DFT results

Crystal & Symmetry & Case & Theory & ΔE_sub [eV] \\
\hline
Ti4VGa3 & I4/mmm & Al substituting for Ga (8-fold site), 1 in 12 & r2SCAN+SOC & 0.2 \\